1. Na₂Be₂PAs in P6̄m2, hexagonal: mTASK electron effective mass m* 0.63 m₀
2. intermetallic Ta₄Cr₃ in I4/mmm, tetragonal: DFT-HSE06 (remark: without LO-TO splitting) highest optical phonon frequency at Γ 309 cm-1
3. Hf3CN2 in Immm: DFT (LDA) (remark: doubtful: it includes the strain energy of another functional's geometry) E_f -1.84 eV per atom
4. Si₄C₃Ge in Pmm2, orthorhombic, +2% biaxial strain in the (001) plane: PET-MAD-S 1.6 (machine-learned potential) softest optical mode frequency at q = 0 (negative if unstable) 164.1 cm-1